Calculated properties

Rb₂SCl₄IBr (I4mm) by HSE => calculated E_gap 1.99 eV
ZrSi₂C₃ (Imm2), -1.2% biaxial strain in the (100) plane by r²SCAN => calculated E_gap 0.51 eV
HgF (dimercury difluoride) (I4/mmm), at 8 GPa by revM06 => calculated E_gap 2.63 eV
Cd₅SSe₃Te (R3m), at 8 GPa by r²SCAN => calculated E_gap 0.59 eV